r²SCAN predicts that the (10-12) surface of BaHfV2O8 (P-3m1) (ending in O over O) has a γ_surf of 0.56 J/m².
r²SCAN predicts that a (001)-oriented surface of tetragonal Sc4In3Al (P4/mmm) (outermost layer In, subsurface Sc, In, Sc and In) has a vacuum work function of 4.12 eV.
r2SCAN+rVV10 predicts that tetragonal AgPb4O4Cl (P4/n) has an E_exf of 36.4 meV Å⁻², an energy of exfoliation of 121 meV per atom and a single-layer ionization energy (IE) of 5.83 eV.
RPA+ on HSE06's orbitals gives vacancy-mediated As diffusion on the Si sublattice in Si (net charge 0, unpaired electrons: 1) (remark: The program warned of gap_may_close and lost_moment; this method missed its lab check) an E_mig for diffusion in three dimensions of 1.09 eV.
r2SCAN with HSE06 band edges predicts that N on the S site (NS) in rhombohedral MgZnSeS (R3m) (in the growth that favours it most) (remark: further charges may be stable) has a formation energy with the Fermi level at midgap of 1.34 eV.
r²SCAN gives a (100)-oriented surface of cubic Mn3Co20B6 (Fm-3m) (outermost layer a half-occupied layer of Mn, subsurface B) a sphere-integrated magnetisation of the outermost manganese atoms of 3.87 μB and a sphere-integrated magnetisation of the outermost cobalt atoms of 1.93 μB.
r2SCAN+U gives a neutral Ba vacancy (VBa) in double perovskite Ba2NiWO6 (Ba-rich) a change in total magnetic moment of 2 μB.
r2SCAN+rVV10 gives a (001)-oriented surface of monoclinic AuRuTe4 (P2/m) (outermost layer Te, subsurface Ru) a vacuum work function of 4.66 eV.